First-principles data

crystal  system  functional  remark  stable charge state q at EF = EV (Al0.25Ga0.75N) [e]  stable charge q at the Al0.25Ga0.75N conduction-band edge Fermi level position [e]
Ga-on-Si substitution near the Si3N4/polar Al0.25Ga0.75N interfaces  within amorphous Si3N4, 4.0 Å from interface 1 (Al0.25Ga0.75N (0001), metal face, against Si3N4), 4 N neighbours at the site  TASK  one site in one model; shallow levels aren't counted; its rebonding leaves an atom further out short of a bond  1  -1
H_i at the SiO2/Al0.25Ga0.75N interface for both polarities of Al0.25Ga0.75N  2.4 Å into the amorphous SiO2 from interface 1, the metal face, (0001), of Al0.25Ga0.75N against SiO2, bonded to 1 O at charge +1, bonded to 1 Al + 1 Si at charge -1  HSE06  one site in one model; shallow levels aren't counted; its depth differs with its charge  1  -1